compound	case	theory	remark	result
H on O's site in a stack of monoclinic HfO2(001) between TiN(111) electrodes	2.0 Å from the electrode's outer plane at interface 1, at a site bonded to 2 Hf + 1 Ti, 6.3×10¹³ per cm²	GGA-PBEsol	one site in one model; not checked against measurements	defect formation energy, E_F set by the metal electrode, μ from the total energies of the H2 and O2 molecules 4.78 eV
O substituting for N in a stack of amorphous ZrO2 sandwiched between TiN(001) electrodes	at interface 1 in the electrode's terminating plane, bound to 5 Ti, defect density 8.6×10¹³ per cm²	r²SCAN	one site in one model; not checked against measurements	defect formation energy, E_F set by the metal electrode, μ from the total energies of the O2 and N2 molecules -2.21 eV
interstitial O in a stack of amorphous Al2O3 sandwiched between Mo(110) electrodes, with an excess of 6.2 O per nm²	N = 8.9×10¹³ cm⁻², inside the electrode at 3.3 Å from interface 1	GGA-PBEsol	one site in one model; not checked against measurements	formation energy at the Fermi energy of the electrode, using the O2 molecule as the chemical potential reference -1.19 eV
Hf-site Si in O-enriched Mo(110)/m-HfO2(010)/Mo(110) (+5.6 O/nm²)	3.1 angstrom from the electrode's outer atomic plane at interface no. 1, inside monoclinic HfO2, bonding partners 7 O, 9.4×10¹³ per square centimetre	HSE06	one site in one model; includes another atom's leaving its site; a hybrid's energy for a metal is a doubtful reference; not checked against measurements	ΔE_f at E_F = E_F(electrode), w.r.t. Si and hcp-Hf 3.52 eV
interstitial H in a stack of orthorhombic Hf0.5Zr0.5O2 between TiN(111) electrodes	8.0 Å from the electrode's outer plane at interface 1, in the orthorhombic Hf0.5Zr0.5O2, 6.3×10¹³ per cm²	HSE06	one site in one model; includes a wider rearrangement of the stack; run without spin; only one void was searched; not checked against measurements	formation energy at the Fermi energy of the electrode, using the H2 molecule as the chemical potential reference 0.30 eV
interstitial H in a stack of amorphous Al2O3 between TiN(001) electrodes with 5.2 more O per nm²	8.4 Å from the electrode's outer plane at interface 1, in the amorphous Al2O3, 8.6×10¹³ per cm²	HSE06	one site in one model; a lone defect's would differ; only one void was searched; not checked against measurements	formation energy at the Fermi energy of the electrode, using the H2 molecule as the chemical potential reference -0.26 eV
O substituting for N in a stack of amorphous HfO2 sandwiched between TaN(001) electrodes	within the electrode, d = 4.5 Å from interface 1, site with 6 Ta bonds, 8.0×10¹³ cm^-2	GGA-PBEsol	one site in one model; not checked against measurements	defect formation energy, E_F set by the metal electrode, μ from the total energies of the O2 and N2 molecules -0.79 eV
O vacancy in a TiN(001)/amorphous Ta2O5/TiN(001) stack	interface #1, 3.9 Å from the electrode's outermost atomic layer, in amorphous Ta2O5, CN = 2 (Ta), 8.6×10¹³/cm²	r²SCAN	one site in one model; not checked against measurements	formation energy at the Fermi energy of the electrode, using the O2 molecule as the chemical potential reference 5.55 eV; scavenging energy of this site's O into the electrode onto an inner N site, the displaced N moving towards or into the interface (negative if favorable) 6.04 eV; E_scav(O), this site → pre-existing V_N in the electrode (negative = exothermic) 0.83 eV; E(O moved to nearer interface) − E(O at this site) 2.16 eV
interstitial H in a heterostructure of monoclinic HfO2(010) between W(110) electrodes	in monoclinic HfO2, 10.2 Å from the outermost electrode plane at interface 2, 9.4×10¹³ cm⁻²	HSE06	one site in one model; only one void was searched; not checked against measurements	formation energy at the Fermi energy of the electrode, using the H2 molecule as the chemical potential reference 1.38 eV